First-principles data

According to GAM, TaMoCN (space group P-3m1) has a volume of 11 Å³/atom.
According to r²SCAN+SOC, TiRuCN (space group Amm2) has a volume of 10 Å³/atom.
According to DFT-HSE06, Zr2Pd (space group Fmmm) has a calculated band gap of 0.0 eV.
At the DFT-r2SCAN level, PdPt6Ti (space group P4/mmm) (pressurized to 5 GPa) shows a volume of 15 Å³/atom.